Calculated properties

[RPBE//rev-vdW-DF2] reaction Hf(MeCp)2(NH3)* → Hf(MeCp)2* + NH3* on Hf/N-terminated HfN(100) (remark: no saddle, as the path falls straight to the products; the top lies below the separated reactants or products): E_max(proposed path) − E(adsorbed reactant) = -0.03 eV
[RPBE on rescaled r2SCAN geometries] TiN [Fm-3m], cleavage through a sheet of W on Ti sites in the (100) plane, 2.79 W per nm² or 1 per 4 primitive cells of the plane, neutral cell, cut between atomic planes 2.12 Å apart, with Ti and N outermost on both sides (remark: not checked against measurements): change in relaxed cleavage energy per tungsten atom (energy of segregation from the crystal to the cleaved surface, negative means embrittlement) = -0.17 eV, relative change in relaxed work of separation with respect to the pure crystal = -3.6 %, ideal work of separation to form two relaxed surfaces = 1.97 J m⁻²
[HSE06 hybrid DFT] interstitial H near the interface of amorphous Al2O3 on amorphous SiO2, 3.0 Å into the amorphous Al2O3 from interface 1, bonded to 1 O at charge +1, bonded to 2 Al at charge -1 (remark: one site in one model; a metastable level; includes a wider rearrangement of the stack; the H stays a proton, with its electrons on the stack's own atoms; this method missed its lab check; includes rebonding): vertical trap level ET − EV(a-Al2O3) for charge 0 → -1 = 5.58 eV, reorganisation energy released in charge state -1 after vertical charge transition from 0 = 2.74 eV, vertical trap level ET − EV(a-Al2O3) for charge -1 → 0 = 0.03 eV, reorganisation energy released in charge state 0 after vertical charge transition from -1 = 2.82 eV, total mass-weighted displacement, 0/-1 = 16.5 amu^½ Å
[RPBE//r2SCAN+rVV10] a rearranged form of hydroxylated tetragonal SrTiO3(001), SrO-ended, with OH that bridge two Sr and lattice OH, after adsorbing 0.8 HF per nm², 1.21 nm² cell (remark: a rebuilt layer, which a real surface needn't reach): vacuum potential energy step change from the unmodified surface, relative to the deep-slab potential = 0.08 eV
[rev-vdW-DF2] H2 adsorbed on Rh(211) precovered with 5.6 Cl per nm², 1.07 nm² cell: shortest interfacial H–Rh bond, adsorbate H to surface Rh = 1.72 Å, d_H–H of the adsorbed species = 0.89 Å
[HSE06 hybrid DFT] H interstitial near the Si(001) interface with Al2O3, 0.0 Å into the amorphous Al2O3 from interface 2, the lower (001) face of Si against Al2O3, bonded to 1 Si at charge +1, bonded to 1 Si at charge -1 (remark: one site in one model; its rebonding leaves an atom further out short of a bond; this method missed its lab check): effective Hubbard correlation energy U of the defect at charge 0 = -1.52 eV
[harmonic transition-state theory on rev-vdW-DF2] the reaction SiF* + H* → HF* + Si* on Pt(111) (remark: this method missed its lab check on barriers): lg(kf/s⁻¹) at 200 °C, site-normalised, unit coverages = -9.0, lg(kf/s⁻¹) at 300 °C, site-normalised, unit coverages = -5.2, lg(kf/s⁻¹) at 400 °C, site-normalised, unit coverages = -2.4, lg(k_rev/s⁻¹) at 300 °C, site-normalised, unit coverages = 10.2
[r2SCAN meta-GGA] amorphous mixed oxide of indium, gallium and zinc in the atomic proportions 1:3:6, Zn atom (bonded to 4 O and 1 H; to 4 O without the defect; 1.84 Å from the defect) at interstitial H (charge -1; as H on metal; nearest metals Zn at 1.6 Å, Zn at 1.8 Å, Zn at 2.6 Å, Ga at 2.9 Å and Ga at 3.4 Å) (remark: not checked against measurements; a learned potential made the glass; usually not the lowest form at this charge; includes a lasting rearrangement of the glass; without the cell's charged background, about 0.2 eV higher per unit of positive charge; with the core hole its sign may differ): initial-state chemical shift of the Zn 1s binding energy from its mean in the defect-free film = 0.01 eV, defect-induced initial-state shift in the Zn 1s binding energy of the same atom = -0.03 eV